Calculated properties

According to r2SCAN+U, NaRa2PuO6 (Fm-3m, #225) has a largest local spin moment inside an integration sphere of 1.24 μB.

According to r2SCAN, YAl3Ge3 (R-3, #148) has a formation enthalpy of -0.4 eV/atom.

According to r2SCAN, Mg2Ni2Sn (Immm, #71) has a Ni-3d N(E_F) per eV per Ni atom of 0.50, a Sn-5s N(E_F) per eV per Sn atom of 0.048 and a Sn-5p N(E_F) per eV per Sn atom of 0.54.

According to r2SCAN+rVV10, Ca6Sb2PS (P2_1/c, #14) has a ρλ along the worst axis of 215 ×10⁻¹⁶ Ω m² and a charge-current spin polarization P_j of 99 %.

At the r2SCAN level, K2TiSi3O9 (P63/m) shows an elastic constant C11 of 143 GPa, an elastic constant C12 of 25.2 GPa, an elastic constant C13 of 49.3 GPa, an elastic constant C33 of 202 GPa and an elastic constant C44 of 35.1 GPa.

At the HSE06 level, Na3Cr2TiSe6 (C2/m, #12) shows a theoretical band gap of 1.4 eV.

At the r2SCAN+U level, K3ZnFe2F9 (C2, #5) shows an average Bader volume of K of 18.1 Å3, an average Bader volume of Zn of 8.3 Å3, an average Bader volume of Fe of 9.2 Å3 and an average Bader volume of F of 13.9 Å3.

At the r2SCAN level, KCuPaS3 (Cmcm) shows an energy separation to the next valence band of the same spin of 0.00 eV.